Crystal & System & Theory & Remark & +4/+2 trap level above the valence band edge of amorphous InGaZnO$_{4}$ [eV] \\
\hline
an O vacancy with added NH near the interface of amorphous SiO2 on amorphous InGaZnO4 (model 2) & 1.3 Å into the amorphous InGaZnO4 from interface 2 & HISS & one site in one model; the passivant doesn't stay bonded at the defect; includes a wider rearrangement of the stack; an unsure charge correction; its depth differs with its charge; the same calculation in HSE06 missed its lab check & 1.82 \\